1. antipolar orthorhombic (Pbca) ZrO2 with V on 6.25% of the cation sites and N on 3.12% of the anion sites, stress-free, one quasi-random Zr30V2O62N2 cell: r2SCAN+rVV10 average AIM (Bader) charge of V 2.16 e, average AIM (Bader) charge of Zr 2.69 e, average AIM (Bader) charge of O -1.33 e, average AIM (Bader) charge of N -1.13 e